Calculated properties

| Formula | System | Functional | Result |
|---|---|---|---|
| [Bi(C2H5O7P2)(OH)(H2O)4]⁻ in aqueous solution | distorted pentagonal bipyramidal, singlet, ligand bound by 2 phosphoryl O, protonated at alcohol O and phosphoryl O; ligand, in any protonation state: 1-hydroxyethane-1,1-diphosphonate | B3LYP-D4/C-PCM with no outer waters | oxygen–hydrogen bond length for the most positive hydrogen 0.971 Å; zero-point energy 537.3 kJ mol⁻¹; coordination number of Bi 7 |
| [La(C2H4O7P2)(H2O)5]⁻ in aqueous solution | distorted dodecahedral, singlet, ligand bound by 3 phosphoryl O, protonated at alcohol O; ligand, in any protonation state: 1-hydroxyethane-1,1-diphosphonate | B3LYP-D4/C-PCM with no outer waters | oxygen–hydrogen bond length for the most positive hydrogen 0.970 Å; zero-point energy 537.0 kJ mol⁻¹; coordination number of La 8 |
| WO2(C2O4)(OH)2²⁻ ion in water solution | distorted octahedral, singlet, ligand bound by 2 carboxyl O; ligand, in any protonation state: oxalate | B3LYP-D4/C-PCM with no outer waters | oxygen–hydrogen bond length for the most positive hydrogen 0.969 Å; zero-point energy 154.1 kJ mol⁻¹; coordination number of W 6 |
| [Cr(OH)(H2O)5]2+ (solvent: water) | octahedral, S = 3/2 | B3LYP-D4/C-PCM with no outer waters | oxygen–hydrogen bond length for the most positive hydrogen 0.974 Å; zero-point energy 363.7 kJ mol⁻¹; coordination number of Cr 6 |
| aqueous [Pt(C6H5N3)(H2O)3]²⁺ | square planar, singlet, ligand bound by 1 ring N, protonated at ring N; ligand, in any protonation state: benzotriazole | B3LYP-D4/C-PCM with no outer waters | oxygen–hydrogen bond length for the most positive hydrogen 0.976 Å; zero-point energy 490.7 kJ mol⁻¹; coordination number of Pt 4 |
| [Cu(C3H4N2)(H2O)5]2+ (solvent: water) | octahedral, doublet, ligand bound by 1 ring N, protonated at ring N; ligand, in any protonation state: pyrazole | B3LYP-D4/C-PCM with no outer waters | oxygen–hydrogen bond length for the most positive hydrogen 0.973 Å; zero-point energy 512.1 kJ mol⁻¹; coordination number of Cu 6 |
| uncharged aqueous species [CrO2(O2)(H2O)] | roughly trigonal bipyramidal, singlet, ligand bound by 2 O; ligand, in any protonation state: peroxide | B3LYP-D4/C-PCM with no outer waters | oxygen–hydrogen bond length for the most positive hydrogen 0.976 Å; zero-point energy 101.4 kJ mol⁻¹; coordination number of Cr 5 |
| SbOF2(OH)3²⁻ ion in water solution | six-coordinate octahedral, total spin 0 | B3LYP-D4/C-PCM with no outer waters | oxygen–hydrogen bond length for the most positive hydrogen 0.971 Å; zero-point energy 118.2 kJ mol⁻¹; coordination number of Sb 6 |
| [Al(C2H5O7P2)(OH)(H2O)3]⁻ in aqueous solution | octahedral, singlet, ligand bound by 2 phosphoryl O, protonated at alcohol O and phosphoryl O; ligand, in any protonation state: 1-hydroxyethane-1,1-diphosphonate | B3LYP-D4/C-PCM with no outer waters | oxygen–hydrogen bond length for the most positive hydrogen 0.972 Å; zero-point energy 491.5 kJ mol⁻¹; coordination number of Al 6 |
| [AuCl(OH)]⁻ in aqueous solution | singlet with a linear ligand arrangement | B3LYP-D4/C-PCM with no outer waters | oxygen–hydrogen bond length for the most positive hydrogen 0.969 Å; zero-point energy 34.0 kJ mol⁻¹; coordination number of Au 2 |
| [In(C6H8N3O2)(H2O)3]2+ (solvent: water) | octahedral, singlet, ligand bound by 1 amine N, 1 carboxyl O and 1 ring N, protonated at ring N; ligand, in any protonation state: L-histidinate | B3LYP-D4/C-PCM with no outer waters | oxygen–hydrogen bond length for the most positive hydrogen 0.974 Å; zero-point energy 593.9 kJ mol⁻¹; coordination number of In 6 |
| HfCl(OH)5²⁻ ion in water solution | six-coordinate octahedral, total spin 0 | B3LYP-D4/C-PCM with no outer waters | oxygen–hydrogen bond length for the most positive hydrogen 0.967 Å; zero-point energy 159.4 kJ mol⁻¹; coordination number of Hf 6 |
| [Bi(C2H3N3)(OH)(H2O)4]2+ (solvent: water) | pentagonal pyramidal, singlet, ligand bound by 1 ring N, protonated at ring N; ligand, in any protonation state: 1,2,4-triazole | B3LYP-D4/C-PCM with no outer waters | oxygen–hydrogen bond length for the most positive hydrogen 0.972 Å; zero-point energy 451.7 kJ mol⁻¹; coordination number of Bi 6 |
| aqueous [Ni(C4H4O4)(H2O)5] | octahedral, triplet, ligand bound by 1 carboxyl O; ligand, in any protonation state: succinate | B3LYP-D4/C-PCM with no outer waters | oxygen–hydrogen bond length for the most positive hydrogen 0.971 Å; zero-point energy 545.1 kJ mol⁻¹; coordination number of Ni 6 |
| uncharged aqueous species [BiF2(OH)(H2O)2] | spin singlet, distorted square-pyramidal coordination | B3LYP-D4/C-PCM with no outer waters | oxygen–hydrogen bond length for the most positive hydrogen 0.971 Å; zero-point energy 162.5 kJ mol⁻¹; coordination number of Bi 5 |
| uncharged aqueous species [TaO(C2H4NO2)(OH)2(H2O)] | distorted octahedral, singlet, ligand bound by 1 amine N and 1 carboxyl O; ligand, in any protonation state: glycinate | B3LYP-D4/C-PCM with no outer waters | oxygen–hydrogen bond length for the most positive hydrogen 0.971 Å; zero-point energy 325.0 kJ mol⁻¹; coordination number of Ta 6 |
| TiF3(H2O)3⁺ (aq) | dist. oct., spin mult. 1 | B3LYP-D4/C-PCM with no outer waters | oxygen–hydrogen bond length for the most positive hydrogen 0.973 Å; zero-point energy 212.3 kJ mol⁻¹; coordination number of Ti 6 |
| aqueous [Mn(C3H4N2)(OH)(H2O)4]⁺ | distorted octahedral, sextet, ligand bound by 1 ring N, protonated at ring N; ligand, in any protonation state: imidazole | B3LYP-D4/C-PCM with no outer waters | oxygen–hydrogen bond length for the most positive hydrogen 0.971 Å; zero-point energy 471.6 kJ mol⁻¹; coordination number of Mn 6 |
| MoF5(OH)²⁻ ion in water solution | six-coordinate octahedral, total spin 1 | B3LYP-D4/C-PCM with no outer waters | oxygen–hydrogen bond length for the most positive hydrogen 0.972 Å; zero-point energy 56.8 kJ mol⁻¹; coordination number of Mo 6 |
| aqueous [Ni(C2H5O7P2)(H2O)4]⁻ | octahedral, triplet, ligand bound by 2 phosphoryl O, protonated at alcohol O and phosphoryl O; ligand, in any protonation state: 1-hydroxyethane-1,1-diphosphonate | B3LYP-D4/C-PCM with no outer waters | oxygen–hydrogen bond length for the most positive hydrogen 0.971 Å; zero-point energy 514.8 kJ mol⁻¹; coordination number of Ni 6 |
| Cu(C3H6NO3)(H2O)4⁺ (aq) | octahedral, doublet, ligand bound by 1 amine N and 1 carboxyl O, protonated at alcohol O; ligand, in any protonation state: L-serinate | B3LYP-D4/C-PCM with no outer waters | oxygen–hydrogen bond length for the most positive hydrogen 0.972 Å; zero-point energy 527.5 kJ mol⁻¹; coordination number of Cu 6 |
| NbOCl(OH)4²⁻ ion in water solution | dist. oct., spin mult. 1 | B3LYP-D4/C-PCM with no outer waters | oxygen–hydrogen bond length for the most positive hydrogen 0.970 Å; zero-point energy 141.7 kJ mol⁻¹; coordination number of Nb 6 |
| MoCl2(H2O)4⁺ (aq) | octahedral, S = 3/2 | B3LYP-D4/C-PCM with no outer waters | oxygen–hydrogen bond length for the most positive hydrogen 0.974 Å; zero-point energy 265.5 kJ mol⁻¹; coordination number of Mo 6 |
| aqueous [Cr(C6H4O2)(H2O)4]⁺ | octahedral, quartet, ligand bound by 2 phenolic O; ligand, in any protonation state: catecholate | B3LYP-D4/C-PCM with no outer waters | oxygen–hydrogen bond length for the most positive hydrogen 0.972 Å; zero-point energy 492.1 kJ mol⁻¹; coordination number of Cr 6 |
| Co(HSO4)(H2O)5⁺ (aq) | octahedral, quartet, ligand bound by 1 sulfuryl O, protonated at sulfuryl O; ligand, in any protonation state: sulfate | B3LYP-D4/C-PCM with no outer waters | oxygen–hydrogen bond length for the most positive hydrogen 0.973 Å; zero-point energy 400.5 kJ mol⁻¹; coordination number of Co 6 |
| aqueous [Al(C2H6O7P2)(H2O)5]⁺ | octahedral, singlet, ligand bound by 1 phosphoryl O, protonated at alcohol O and phosphoryl O ×2; ligand, in any protonation state: 1-hydroxyethane-1,1-diphosphonate | B3LYP-D4/C-PCM with no outer waters | oxygen–hydrogen bond length for the most positive hydrogen 0.972 Å; zero-point energy 620.4 kJ mol⁻¹; coordination number of Al 6 |
| [In(C3H6NO2)(H2O)4]2+ (solvent: water) | octahedral, singlet, ligand bound by 1 amine N and 1 carboxyl O; ligand, in any protonation state: L-alaninate | B3LYP-D4/C-PCM with no outer waters | oxygen–hydrogen bond length for the most positive hydrogen 0.974 Å; zero-point energy 519.0 kJ mol⁻¹; coordination number of In 6 |
| [Co(C7H6N2)(H2O)5]2+ (solvent: water) | octahedral, quartet, ligand bound by 1 ring N, protonated at ring N; ligand, in any protonation state: benzimidazole | B3LYP-D4/C-PCM with no outer waters | oxygen–hydrogen bond length for the most positive hydrogen 0.971 Å; zero-point energy 641.0 kJ mol⁻¹; coordination number of Co 6 |
| aqueous [In(C4H5NO4)(H2O)3]⁺ | octahedral, singlet, ligand bound by 1 amine N and 2 carboxyl O; ligand, in any protonation state: L-aspartate | B3LYP-D4/C-PCM with no outer waters | oxygen–hydrogen bond length for the most positive hydrogen 0.974 Å; zero-point energy 462.1 kJ mol⁻¹; coordination number of In 6 |
| aqueous [Cu(C6H5O7)(OH)(H2O)]²⁻ | distorted square pyramidal, doublet, ligand bound by 1 alcohol OH and 2 carboxyl O, protonated at coordinated alcohol O; ligand, in any protonation state: citrate | B3LYP-D4/C-PCM with no outer waters | oxygen–hydrogen bond length for the most positive hydrogen 0.971 Å; zero-point energy 406.2 kJ mol⁻¹; coordination number of Cu 5 |